DFT results

compound & symmetry & case & method & remark & result \\
\hline
Sr2Ca & I4/mmm & (110) surface, 14.5 Å film & HSE12 & - & electron work function 2.62 eV \\
Ca2SiTe2Se2 & Cmmm & - & GGA-PBEsol & - & Voigt–Reuss–Hill shear modulus 19.11 GPa; Young's modulus (Voigt–Reuss–Hill average) 48.06 GPa; Voigt-Reuss-Hill Poisson ratio ν_VRH 0.257; speed of sound (longitudinal, polycrystalline) 3.764 km s⁻¹; aggregate shear-wave velocity V_S 2.152 km s⁻¹; elastic-constant Debye temperature T_D 229.2 K \\
Y3Cu2Ga9 & C2/m & neutral Ga vacancy (6-fold site), 28-atom cell & HSE & - & N(E) within ~0.4 eV of E_F 0.281 states/eV per atom \\
Ti4Mn3Fe & No. 123 & substitutional Mg impurity at the Ti site (next to 8 Mn), 1 in 16 & SevenNet-0 (machine-learned potential) & - & substitutional energy 1.68 eV \\
CaIrGaAl & No. 12 & (001) slab, 14.2 Å film & OFR2 & - & electron work function 3.90 eV \\
Ti3Mo & No. 225 & - & r²SCAN & doubtful: the cell and its end members may not have kept one structure & ΔE_mix vs. Im-3m Mo and Im-3m Ti -124.4 meV atom⁻¹ \\
Sc5RhIn4 & P4/mmm & (110) surface, 8.9 Å film & DFT-LDA & doubtful: it includes the strain energy of another functional's geometry & surface energy γ 1.37 J/m^2 \\
Pd4Ni & No. 139 & (001) slab, 9.3 Å film & vdW-DF-cx & - & N(E) within ~0.2 eV of E_F 1.625 states/eV per atom; spin polarisation near the Fermi level -36.95 %; largest atomic spin magnetic moment 0.859 μB \\
SbBrCl3 & No. 1 & neutral vacant Cl site (site 4 of 6), 30-atom cell & RS-DDH & - & calculated energy of the lowest unoccupied state relative to the highest occupied state 2.034 eV; net μ_spin per cell 1 μB; largest atomic spin magnetic moment 0.199 μB \\
NbMoB2 & No. 38 & - & BEEF-vdW & - & N(E) within ~0.4 eV of E_F 0.386 states/eV per atom \\
Nb6CN2 & No. 162 & (10-10) slab, 13.8 Å film & HSE & - & calculated band gap E_g 0.00 eV \\
MgTiAu4 & No. 65 & (010) slab, 17.2 Å film & WC & - & calculated band gap E_g 0.00 eV \\